Calculated properties

wurtzite AlN [No. 186], Y_Al-Zn_Al, charge state 0, total spin 1/2, point group approx. Cs
functional: PBEsol on HSE06 geometries
net spin on all the Al atoms: 0.02 electrons
net spin on all the N atoms: 0.90 electrons
net spin on all the Y atoms: 0.03 electrons
net spin on all the Zn atoms: 0.05 electrons

sapphire (Al2O3), Ca_Al-Si_Al, q = -1, S = 1/2, approximately C1 symmetry
functional: PBEsol on HSE06 geometries
remark: this charge is never the stable one
net spin on all the Al atoms: 0.06 electrons
net spin on all the Ca atoms: 0.00 electrons
net spin on all the O atoms: 0.48 electrons
net spin on all the Si atoms: 0.46 electrons